Computed values

With HSE06, we obtain for Pb<sub>3</sub>CdSe<sub>4</sub> in R-3m a calculated minimum direct band gap of 0.820 eV.